We ran PBEsol on HSE06 geometries on the O-vacancy pair (O(P)–V(Ga)) in gallium phosphide (charge -1, spin 1/2, about C1 symmetry, nucleus: Ga with 4 P at 2.34 to 2.38 Å, 2.34 Å from the atom with the most spin) (remark: the isotropic part lacks core polarization) and found that its isotropic ⁶⁹Ga hyperfine coupling a is -20.6 MHz and its axial ⁶⁹Ga hyperfine coupling b (A∥ = a + 2b) is 1.40 MHz.

We ran PBEsol on HSE06 geometries on the Ge-Mn pair (Ge(Ga)–Mn(Ga)) in gallium nitride (charge +1, spin 2, about C1 symmetry, nucleus: Ga with 4 N at 1.94 to 1.95 Å, 3.16 Å from the atom with the most spin) (remark: the isotropic part lacks core polarization) and found that its isotropic ⁶⁹Ga hyperfine coupling a is 20.1 MHz and its axial ⁶⁹Ga hyperfine coupling b (A∥ = a + 2b) is 1.21 MHz.

We ran HSE06 hybrid DFT on Nb substituting for Ga (Nb(Ga)) in beta-gallium oxide in C2/m (charge +1, spin 1/2, on the Ga site with 6 O at a mean 2.00 Å, about Cs symmetry, nucleus: Ga with 4 O at 1.82 to 1.88 Å, 3.49 Å from the atom with the most spin, mean of 2 alike) (remark: rough, as it's sensitive to the k-mesh; the isotropic part lacks core polarization) and found that its isotropic ⁶⁹Ga hyperfine coupling a is 13.4 MHz and its axial ⁶⁹Ga hyperfine coupling b (A∥ = a + 2b) is 0.71 MHz.

We ran HSE06 hybrid DFT on the C-vacancy pair (C(As)–V(As)) in gallium arsenide (charge +1, spin 1/2, about Cs symmetry, nucleus: Ga with 4 As at 2.45 to 2.47 Å, 3.99 Å from the atom with the most spin) (remark: this charge is never the stable one; the isotropic part lacks core polarization) and found that its isotropic ⁶⁹Ga hyperfine coupling a is 47.1 MHz and its axial ⁶⁹Ga hyperfine coupling b (A∥ = a + 2b) is 4.02 MHz.

We ran r2SCAN on HSE06 geometries on the Li-Mg pair (Li(Zn)–Mg(Zn)) in IGZO in P2/m (Ga and Zn ordered in rows, charge +1, spin 1, about Cs symmetry, nucleus: Ga with 5 O at 1.87 to 2.12 Å, 1.92 Å from the atom with the most spin, mean of 2 alike) (remark: the isotropic part lacks core polarization; in a test radical the isotropic part was over 25% off the all-electron value) and found that its isotropic ⁶⁹Ga hyperfine coupling a is -39.8 MHz and its axial ⁶⁹Ga hyperfine coupling b (A∥ = a + 2b) is -0.72 MHz.